DFT results

The reaction Hf(NMe2)4 → HfC8H24N4(H)* (in which the surface's O-H bond parts, with what it took from the surface in brackets; Hf(NMe2)4 = tetrakis(dimethylamido)hafnium) at a full inhibitor layer of dichlorodimethylsilane (bound by SiMe2Cl2 + H* → SiC2H6Cl* + HCl; 3.3 per nm²), less one molecule per cell, on a-HfO2 with a surface OH coverage of 6.7 per nm² (1.19 nm² cell) was studied in optB88-vdW//r2SCAN+rVV10 (remark: not checked against measurements; one patch of a glass that a learned potential made), where its transition-state energy (relative to the separated reactants) equals -0.15 eV and its activation barrier (from the adsorbed state) equals 0.84 eV.

The reaction O-H* + NiCp2 → O-Ni(C5H5)* + CpH (NiCp2 = bis(cyclopentadienyl)nickel) at a full inhibitor layer of (dimethylamino)trimethylsilane (bound by SiMe3(NMe2) + H* → SiC3H9* + C2H7N; 2.8 per nm²) on amorphous SiO2 with 4.1 OH per nm² (1.45 nm² cell) was studied in optB88-vdW//r2SCAN+rVV10 (remark: not checked against measurements; one patch of a glass that a learned potential made; the slab has a lower form), where its transition-state energy (relative to the separated reactants) equals 2.02 eV, its activation barrier (from the adsorbed state) equals 2.76 eV, its shift of the transition-state energy by the inhibitor (inhibited less uninhibited surface, each at its best site) equals 2.02 eV, its reaction energy (from the separated reactants to the adsorbed products) equals 1.07 eV and its reaction energy (from the separated reactants to the separated products) equals 0.97 eV.

Within RPBE//r2SCAN+rVV10, H2 adsorbed on TiN(111), with a full layer of O in the places of the next N, and H on one O in three, carrying the product of O-H* + CoCp2 → O-Co(C5H5)* + CpH (0.93 nm² cell) (remark: not checked against measurements; the precursor's own reaction is doubtful) is found to have a molecular adsorption energy (negative if bound) of -0.01 eV.

Within transition-state theory on optB88-vdW//r2SCAN+rVV10, the reaction [C6H5N]H* + Ta(NtBu)(NMe2)3 → [C6H5N]Ta(NtBu)(NMe2)2* + HNMe2 (Ta(NtBu)(NMe2)3 = (tert-butylimido)tris(dimethylamido)tantalum) at a full inhibitor layer of aniline (bound by aniline → C6H6N* + ½ H2; 2.7 per nm²) on bare W(110) (1.48 nm² cell, gas at 10 Pa) (remark: not checked against measurements; with estimated vibrations) is found to have a log10 of the net rate per site in s⁻¹, ignoring competing reactions (150 °C) of -8.4, a log10 of the net rate per site in s⁻¹, ignoring competing reactions (250 °C) of -8.1 and a log10 of the net rate per site in s⁻¹, ignoring competing reactions (350 °C) of -7.9.